GLLB-SC predicts that sinoite (disilicon dinitride oxide) (+1.2% axial strain in the [100] direction) has an electron effective mass of 0.48 electron masses.